DFT results

| crystal | method | nearest-neighbour distance to Au at the saddle point for the most facile hop [Å] | elevation above the unadsorbed surface's outermost atom at the activated state of the easiest hop [Å] | Bader charge at the saddle point of the lowest-barrier hop [e] | Hirshfeld spin moment (absolute value) of the diffusing adatom at the top of the lowest hopping barrier [μB] |
|---|---|---|---|---|---|
| a single Ta adatom on Au(111) under 1.5% of biaxial compression | r2SCAN+rVV10 | 2.49 | 1.68 | 1.27 | 1.10 |